Computed values

PBEsol ΔSCF on r²SCAN geometries predicts that the Rh interstitial in alpha-Al$_2$O$_3$ [R-3c, rhombohedral] (charge +3, atom: O with 3 Al at 1.86 to 2.08 Å and 1 Rh at 1.95 Å, 1.9 Å from the defect) (remark: such values missed their lab check) has an O 1s core-level shift relative to the perfect crystal of 1.36 eV.

HSE06 ΔSCF on HSE06+D3(BJ) geometries gives an O atom (bonded to 2 Hf at 1.97 to 1.98 Å with an angle of 133°; 2.2 Å into the amorphous HfO2 from the interface) in a stack of non-crystalline HfO$_2$ on top of a single WS$_2$ monolayer (remark: atoms' shifts narrowly missed their lab check; one small model of the interface) an O 1s CLS vs. mean BE inside a-HfO$_2$ of -0.91 eV.

PBEsol ΔSCF on r²SCAN geometries predicts that a Sc-for-In substitution in bixbyite In$_2$O$_3$ (charge 0, on the In site with 6 O at 2.13 to 2.23 Å, atom: O with 3 In at 2.13 to 2.20 Å and 1 Sc at 2.20 Å, 2.2 Å from the defect) (remark: such values missed their lab check) has an O 1s core-level shift relative to the perfect crystal of -0.11 eV.

r²SCAN ΔSCF gives an O atom (neighbours Ga at 1.84 Å (which has 4 O), Ga at 1.87 Å (4 O), In at 2.09 Å (5 O)) in amorphous In-Ga-Zn oxide (In:Ga:Zn = 1:3:6) (defect-free, quenched sample 2) (remark: not checked against measurements; a learned potential made the glass) a ΔE$_B$(O 1s) with respect to the pristine-film O average of 0.69 eV.

PBEsol ΔSCF on r²SCAN geometries predicts that a Li-for-Ga substitution in monoclinic Ga$_2$O$_3$ (charge -2, on the Ga site with 6 O at 1.94 to 2.07 Å, atom: O with 2 Ga at 1.79 to 1.87 Å and 1 Li at 2.03 Å, 2.0 Å from the defect) (remark: such values missed their lab check) has an O 1s XPS chemical shift vs. the equivalent site in the defect-free crystal of -1.57 eV and an O 1s BE shift referenced to the mean over O sites in the pristine host of -1.79 eV.

PBEsol ΔSCF on r²SCAN+rVV10 geometries predicts that an O atom (in C3H9O3Si; bonded to O and Si; accepting an H bond from O) of the adsorbed product of the step O-SiMe3* + O3 → O-SiMe2(OOOMe)* (earlier: SiMe3(NMe2) binds at O-H and loses NMe2 as HNMe2) on silanol-terminated SiO$_2$ (α-cristobalite, (101) face) with 4.9 single ≡Si–OH sites per nm² (adsorbate coverage of 0.61 per nm²) (remark: not checked against measurements; the product may have lower forms; less sure, as electrons probably drifted into a level that the hole pulls down) has an O 1s core-electron binding energy shift (ΔCEBE) relative to O bound to O in an isolated O$_3$ molecule of -2.81 eV.

LAK ΔSCF on r²SCAN geometries gives an O atom (neighbours Zn at 1.95 Å (which has 4 O), Zn at 2.15 Å (4 O), In at 2.15 Å (5 O), In at 2.26 Å (5 O); 2.6 Å from the defect) at an O vacancy holding one H (charge +1; as H on metal; the missing O was bonded to 1 In and 3 Zn; nearest metals Zn at 2.0 Å, In at 2.1 Å, Zn at 2.4 Å, Zn at 2.5 Å and Zn at 3.4 Å) in non-crystalline In–Ga–Zn oxide with [In]:[Ga]:[Zn] = 3:1:2 (remark: not checked against measurements; a learned potential made the glass; without the cell's charged background, about 0.2 eV higher per unit of positive charge) a ΔE$_B$(O 1s) with respect to the pristine-film O average of -0.08 eV.

r²SCAN ΔSCF gives an O atom (neighbours Zn at 1.93 Å (which has 4 O), Zn at 1.97 Å (3 O), In at 2.18 Å (5 O), In at 2.34 Å (5 O); 2.77 Å from the defect) at an O vacancy (charge 0; the missing O was bonded to 2 In and 1 Zn; nearest metals Zn at 1.7 Å, In at 1.7 Å, In at 2.1 Å, In at 3.2 Å and In at 3.4 Å) in amorphous InZnO_x (In/Zn = 1/1) (remark: not checked against measurements; a learned potential made the glass) a ΔE$_B$(O 1s) with respect to the pristine-film O average of 0.22 eV.